First-principles data

| formula | space group | theory | result |
|---|---|---|---|
| orthorhombic La5SbS4 | Immm | r²SCAN+rVV10 | La 5d orbital occupancy per atom 2.1; La 4f orbital occupancy per atom 0.2; centre of gravity of the occupied La 4f states with respect to the Fermi energy -2.30 eV; Sb 5s orbital occupancy per atom 1.4; centre of gravity of the occupied Sb 5s states with respect to the Fermi energy -9.33 eV; Sb 5p orbital occupancy per atom 3.6 |
| tetragonal Mn12Ge4N3 | P4/m | r²SCAN | Mn 3d orbital occupancy per atom 5.6; centre of gravity of the occupied Mn 3d states with respect to the Fermi energy -3.29 eV; Ge 4s orbital occupancy per atom 1.6; centre of gravity of the occupied Ge 4s states with respect to the Fermi energy -9.39 eV; Ge 4p orbital occupancy per atom 3.5; centre of gravity of the occupied Ge 4p states with respect to the Fermi energy -3.65 eV |
| hexagonal MgZnSn | P63mc | r²SCAN | Zn 3d orbital occupancy per atom 10; centre of gravity of the occupied Zn 3d states with respect to the Fermi energy -8.09 eV; Sn 5s orbital occupancy per atom 1.7; centre of gravity of the occupied Sn 5s states with respect to the Fermi energy -7.97 eV; Sn 5p orbital occupancy per atom 4.1; centre of gravity of the occupied Sn 5p states with respect to the Fermi energy -3.09 eV |
| Sr6PdAu2 | Pnnm | r²SCAN | Pd 4d orbital occupancy per atom 9.8; centre of gravity of the occupied Pd 4d states with respect to the Fermi energy -2.87 eV; Au 5d orbital occupancy per atom 9.9; centre of gravity of the occupied Au 5d states with respect to the Fermi energy -4.85 eV |
| orthorhombic Sm2SiO4Te | Pbcm | r²SCAN | Sm 5d orbital occupancy per atom 1.4; occupied Sm 5d band center relative to the valence band maximum -4.57 eV; Si 3p orbital occupancy per atom 0.9; occupied Si 3p band center relative to the valence band maximum -6.74 eV; O 2p orbital occupancy per atom 5.0; occupied O 2p band center relative to the valence band maximum -5.15 eV |
| Sb4Se3S3 | Pmc21 | r²SCAN+rVV10 | Sb 5s orbital occupancy per atom 1.9; occupied Sb 5s band center relative to the valence band maximum -8.21 eV; Sb 5p orbital occupancy per atom 2.4; Se 4p orbital occupancy per atom 4.5; occupied Se 4p band center relative to the valence band maximum -2.46 eV; S 3p orbital occupancy per atom 4.6 |
| cubic Ti2IrGa | F-43m | r²SCAN | Ga 4p orbital occupancy per atom 2.7; centre of gravity of the occupied Ga 4p states with respect to the Fermi energy -3.37 eV |
| orthorhombic ScCo2Al10 | Cmcm | r²SCAN | Sc 3d orbital occupancy per atom 2.0; centre of gravity of the occupied Sc 3d states with respect to the Fermi energy -2.22 eV; Co 3d orbital occupancy per atom 8.1; centre of gravity of the occupied Co 3d states with respect to the Fermi energy -2.27 eV; Al 3p orbital occupancy per atom 2.2; centre of gravity of the occupied Al 3p states with respect to the Fermi energy -4.53 eV |
| tetragonal BaNi6As2 | P4/mmm | r²SCAN | Ba 5p orbital occupancy per atom 6.0; centre of gravity of the occupied Ba 5p states with respect to the Fermi energy -13.90 eV; Ni 3d orbital occupancy per atom 8.9; centre of gravity of the occupied Ni 3d states with respect to the Fermi energy -1.89 eV; As 4s orbital occupancy per atom 1.7; centre of gravity of the occupied As 4s states with respect to the Fermi energy -11.61 eV |
| tetragonal Ba3AlO5 | I4/mcm | r²SCAN | Ba 5p orbital occupancy per atom 5.9; centre of gravity of the occupied Ba 5p states with respect to the Fermi energy -10.61 eV; Al 3p orbital occupancy per atom 0.7; centre of gravity of the occupied Al 3p states with respect to the Fermi energy -2.38 eV; O 2p orbital occupancy per atom 5.3; centre of gravity of the occupied O 2p states with respect to the Fermi energy -1.40 eV |
| rhombohedral Ag2MnCl6 | R-3 | r²SCAN+U+rVV10 | Ag 4d orbital occupancy per atom 9.9; occupied Ag 4d band center relative to the valence band maximum -1.63 eV; Mn 3d orbital occupancy per atom 5.1; occupied Mn 3d band center relative to the valence band maximum -4.39 eV; Cl 3p orbital occupancy per atom 5.4; occupied Cl 3p band center relative to the valence band maximum -2.54 eV |
| cubic Ru2MnAl | Fm-3m | r²SCAN | Ru 4d orbital occupancy per atom 7.5; centre of gravity of the occupied Ru 4d states with respect to the Fermi energy -2.52 eV; Mn 3d orbital occupancy per atom 5.5; centre of gravity of the occupied Mn 3d states with respect to the Fermi energy -2.67 eV; Al 3p orbital occupancy per atom 2.2; centre of gravity of the occupied Al 3p states with respect to the Fermi energy -3.44 eV |